PbBi2S4 in Cmcm was studied in PBE0, where its theoretical band gap equals 2.03 eV.

Hf3Se7Te3Zr2 in P3m1 was studied in r2SCAN+D3(BJ), where its lattice constant a equals 3.818 Å, its lattice constant c equals 31.94 Å, its density equals 6.808 g/cm³ and its mean distance to the nearest neighbour equals 2.715 Å.

AgLaSe3Sr in C2/m (+0.75% (010) biaxial strain) was studied in DFT (r2SCAN), where its volume equals 28.5 Å³/atom.

C3H3BrN2Se3 in P2_1/m was studied in r2SCAN+rVV10, where its energy of formation equals 0.22 eV/atom.